C9H4I2OS2 (space group P2_1/c) | r2SCAN+rVV10 | principal EFG component Vzz at the O site -17.6 ×10²¹ V/m² | ηQ(O) 0.18 | magnitude of CQ(O) 10.9 MHz | O NQR frequency ν_NQR (highest line) 3.24 MHz
Ge(SH)2S (space group Imm2) | r2SCAN+rVV10 | m*h,a 0.45 mₑ | hole effective mass along the b axis 2.6 mₑ | c-axis hole mass mh,c 4.7 mₑ